{"compound": "β-Ga2O3(010) (clean surface)", "system": "etch step CHF3(g) → CF2 (near the surface, with no covalent bond to it) + F (on 2 Ga) + H (on 1 O) (CHF3 breaking its C-F bond), simulation cell of 1.37 nm²", "method": "r²SCAN+rVV10", "remark": "the surface is metastable, as it has a lower form", "ZPE correction to E_ads (before reaction) [eV]": 0.02, "ZPE correction to ΔE_rxn (product relative to separated reactants) [eV]": -0.07}
{"compound": "hydroxylated α-cristobalite SiO2(101) (single silanols, 4.9 OH/nm²)", "system": "reaction O-H* + SiH2(NMe2)2 → O-SiH2(NMe2)* + HNMe2 (first ligand exchange), in-plane supercell area of 1.63 nm²", "method": "r²SCAN+rVV10", "ZPE correction to E_ads (before reaction) [eV]": 0.00}